[DFT (r2SCAN)] NaCl (space group Fm3̄m, cubic), in tension along [111], other stresses relaxed (remark: past the first instability in r2SCAN): bond distance r_Na–Cl (bond with the largest elongation, ε_tensile = 37.5%) = 3.146 Å, bond distance r_Na–Cl (bond with the largest elongation, ε_tensile = 40%) = 3.181 Å, bond distance r_Na–Cl (bond with the largest elongation, ε_tensile = 42.5%) = 3.215 Å, bond distance r_Na–Cl (bond with the largest elongation, ε_tensile = 45%) = 3.252 Å, bond distance r_Na–Cl (bond with the largest elongation, ε_tensile = 47.5%) = 3.290 Å, bond distance r_Na–Cl (bond with the largest elongation, ε_tensile = 50%) = 3.328 Å